First-principles data

| Formula | Space group | Case | Theory | Remark | Result |
|---|---|---|---|---|---|
| the reaction Ni(CO)4* → Ni(CO)3* + CO* on Si-terminated NiSi2(111) precovered with 5.2 H per nm² | - | 1.15 nm² cell | rev-vdW-DF2 | this method missed its lab check on clean surfaces' barriers | transition-state energy relative to that on the clean surface, both referenced to the gas phase -0.06 eV |
| cubic iridium | Fm$\bar{3}$m, cubic | tungsten as a solute on the (111) face, unreconstructed stepped (332) surface, 12.5 Å wide terraces, close-packed B steps with triangular microfacets, one first-layer Ir at the terrace center replaced by W every 8.1 Å parallel to the step | DFT-PBEsol | converged only to about 0.04 eV | work function change relative to the clean surface 0.12 eV |